Computed values

TeOSe (space group P21/m) by rev-vdW-DF2 (remark: doubtful: it relaxed to a cell whose proportions differ from the given one's by over 8%) => cell volume per atom 20.0 A^3/atom
In2SiO (space group Fdd2) by r2SCAN => cell volume per atom 21.3 A^3/atom
SrCa3Cd4P6 (space group Cm) by HSE06 => cell volume per atom 22.9 A^3/atom
LiCu3AgZn4 (space group Imm2) by HSE06 => cell volume per atom 13.9 A^3/atom
Y6GaSb2 (space group P-62m) by r2SCAN => cell volume per atom 28.0 A^3/atom
CeSn3S8 (space group Pm-3m) by MS1 => cell volume per atom 22.7 A^3/atom
AlIn4NAs3Sb (space group Cm) by r2SCAN => cell volume per atom 25.0 A^3/atom
MnCo5 (space group Amm2) by PBEsol (remark: doubtful) => cell volume per atom 10.2 A^3/atom